[HSE] rutile TiO₂(001) surface, film 5.9 angstroms in thickness: theoretical energy gap = 4.3 eV; vs measured: bulk TiO2 (rutile, P42/mnm): band gap = 3.0 eV (direct)
[HSEsol] trigonal AlInScN₃ (P3m1), neutral V_Al, periodic cell with 24 atoms (remark: doubtful: the moment doesn't fit the electron count, so bands are partly filled on this k-mesh): theoretical largest E_g near the Fermi energy = 1.387 eV, theoretical highest occupied to lowest unoccupied eigenvalue gap = 0.000 eV, net spin magnetization integrated over the cell = 1.999 μ_B, maximum site-projected spin moment = 0.436 μ_B
[GGA-PBEsol] rhombohedral WSiC₂ (R3m): density of states N(E) averaged over approximately E_F ± 0.4 eV = 0.404 states/eV per atom
[DFT-LDA] monoclinic ZrO₂(001) surface (P2₁/c), film 5.3 angstroms in thickness: ionization potential (IP) = 7.4 eV
[r²SCAN] Nb4CN2 (I4/mmm), (100) surface, 8.9 Å film (remark: doubtful: it includes the strain energy of another functional's geometry): surface formation energy = 1.7 J/m^2
[PBE+D3(BJ)] Ta2Se4S (Cm) (remark: doubtful: the cell and its end members may not have kept one structure): ΔH_mix relative to Ta₂S₅ (C2/m) and Ta₂Se₅ (C2/m) = 11.16 meV per atom
[vdW-DF-cx] RuCoNi (P3m1), (11-20) surface, 6.4 Å film (remark: doubtful): magnetic moment per atom = 0.7 Bohr magnetons per atom
[PW91] tetragonal GaTlSeTe(100) surface (P4/mbm), film 8.5 angstroms in thickness: theoretical smallest direct gap = 1.039 eV
[GGA-PBE] AgCuIn4 (I422), Li substituting for Ag, 1 in 4: lattice constant a = 6.746 Å, unit-cell parameter c = 5.723 Å, mean dopant-site bond length (CN = 10) = 2.858 Å, relative change in mean atomic volume = -0.910 %
[GGA-PBE] HfC (I4/mmm), P substituting for C, under +1% of biaxial strain in the (001) plane, 12.5% P: density of states N(E) averaged over approximately E_F ± 0.4 eV = 0.165 states/eV per atom
[GGA-PBE] monoclinic SnZrS₄ (P2/m), ultrathin sheet, thickness 1 layer: ionization potential (IP) = 6.5 eV
[GGA-PBE] monoclinic ordered Sn₀.₅Si₂.₅C(010) surface (Cm), film 3.6 angstroms in thickness: theoretical smallest direct gap = 1.010 eV